First-principles data

B2 CdSc; r²SCAN; minimum anti-site pair energy 1.43 eV
orthorhombic ZnCa2P2 in Cmc2_1, elements: metals; r²SCAN; minimum anti-site pair energy 2.48 eV
tetragonal BeCu2GeS4 in I-4, elements: metals; r²SCAN; minimum anti-site pair energy 0.55 eV
orthorhombic InLiGe2O6 in Pbca, elements: metals; r²SCAN; minimum anti-site pair energy 1.21 eV
tetragonal thallium indium ditelluride; r²SCAN; minimum anti-site pair energy 1.32 eV
tetragonal CuAg2AsS4 in I-42m; HSE; minimum anti-site pair energy -0.01 eV
hexagonal Al6Cu4La in P-6m2; r²SCAN; minimum anti-site pair energy 0.47 eV
tetragonal SnZnTl2Te4 in I-42m; r2SCAN+rVV10; minimum anti-site pair energy 0.38 eV
cubic Pd8Ho3Sb4 in Fm-3m; r²SCAN; minimum anti-site pair energy 1.54 eV
rhombohedral InNd2Te in R-3m, elements: metals; r2SCAN+rVV10; minimum anti-site pair energy 0.51 eV
ZnSc2Se4 in Fd-3m; r²SCAN; minimum anti-site pair energy 1.59 eV
cubic MgLi2Si in P-43m; r²SCAN; minimum anti-site pair energy 0.18 eV
monoclinic Bi3AsTe6 in Pm, elements: metals; r²SCAN; minimum anti-site pair energy -0.22 eV
Co13Pd2 in P-1; r²SCAN; minimum anti-site pair energy -0.10 eV
tetragonal BeCu2SiS4 in I-42m, elements: metals; HSE; minimum anti-site pair energy 0.21 eV
orthorhombic HfGe in Immm; r²SCAN; minimum anti-site pair energy 4.20 eV